Calculated properties

Crystal, System, Theory, Remark, Isotropic ²⁹Si hyperfine parameter A_iso [MHz], ²⁹Si anisotropic HFCC A_aniso (A∥ = A_iso + 2A_aniso) [MHz]
Si-I, "Fe in an interstitial position, charge +1, spin 3/2, about C3v symmetry, nucleus: Si with 4 Si at 2.33 to 2.39 Å and 1 Fe at 2.47 Å, 2.47 Å from the atom with the most spin", hybrid DFT (HSE06), the isotropic part lacks core polarization, 5.09, 0.97
3C-SiC, "O-for-C substitution, 3C polytype, charge +1, spin 1/2, about Td symmetry, nucleus: Si with 4 C at 1.88 to 1.92 Å, 2.99 Å from the atom with the most spin, mean of 12 alike", hybrid DFT (HSE06), the cell is far too small for this state; the isotropic part lacks core polarization, -0.92, -0.38
beta-Si3N4, "Fe in an interstitial position, charge 0, spin 1, about S6 symmetry, nucleus: Si with 4 N at 1.73 to 1.74 Å, 5.76 Å from the atom with the most spin, mean of 6 alike", DD-PBE0 on HSE06 geometries, the isotropic part lacks core polarization, 0.39, -0.09